compound & case & method & remark & result \\
\hline
shorted parallel-plate capacitor made of (0001)-oriented WZ Zn₀.₆₇Mg₀.₃₃O and (111)-oriented, vanadium-terminated VN electrodes & single-domain film of 8 cation layers, zigzag-chain ordering of the minority cation, NaCl-type VN coherently strained to the film & PBEsol on r2SCAN+rVV10 geometries & the same calculation in HSE06 missed its lab check; an electrode reconstructed; an interface reacted; carriers spilled into the film in r2SCAN+rVV10, so barriers and fields reflect a pinned band edge, not the interface & electron barrier height for polarization directed away from the interface -1.22 eV; Schottky barrier for electrons ΦBn (P toward the contact) 0.11 eV; p-type Schottky barrier with polarisation pointing away from the interface 2.81 eV; φBp at the interface where P points from the film into the electrode 1.48 eV \\
a shorted capacitor of polar (Pca21) Hf0.5Zr0.5O2 (001) between W(110) electrodes & 8 cation planes thick, ordered alloy, bcc W strained to fit the film, abrupt single-domain model, polarization counted from cubic fluorite, with Pt in place of the metal of the electrode's first plane at its top interface, polarized toward the top interface & PBEsol on r2SCAN+rVV10 geometries & the same calculation in HSE06 missed its lab check; an electrode reconstructed & electron barrier height for polarization directed away from the interface 1.48 eV; Schottky barrier for electrons ΦBn (P toward the contact) 2.79 eV; p-type Schottky barrier with polarisation pointing away from the interface 2.61 eV; φBp at the interface where P points from the film into the electrode 1.30 eV \\
short-circuited TiN(111)/Pca2_1-ZrO₂(001)/TiN(111) heterostructure with each electrode terminated by its Ti plane & 8-cation-layer film, NaCl-type TiN coherently strained to it, single domain, atomically abrupt interfaces, cubic fluorite as the polarization reference & r2SCAN+rVV10 & the same calculation in HSE06 missed its lab check; a band edge is near the Fermi level in r2SCAN+rVV10, so carriers may spill into the film; electrons in the film probably pin an interface's barrier & Schottky barrier for electrons ΦBn (P toward the contact) 0.26 eV \\
CoSi₂(001)/Pca2_1-Hf₀.₅Zr₀.₅O₂(001)/CoSi₂(001) junction in short circuit with Si termination of both electrodes & 8 cation planes thick, ordered alloy, fluorite-type CoSi2 strained to fit the film, abrupt single-domain model, polarization counted from cubic fluorite, with 1/2 O removed for each outermost cation at its top interface, polarized away from the top interface & TASK on r2SCAN+rVV10 geometries & the same calculation in HSE06 missed its lab check; the electrode is strained by up to 5.1% & electron barrier height for polarization directed away from the interface 2.14 eV; Schottky barrier for electrons ΦBn (P toward the contact) 1.97 eV; p-type Schottky barrier with polarisation pointing away from the interface 3.19 eV; φBp at the interface where P points from the film into the electrode 3.36 eV \\